Hf2NiC (space group Cmcm), (110) surface, 9.8 Å film by HSE06 => work function 3.26 eV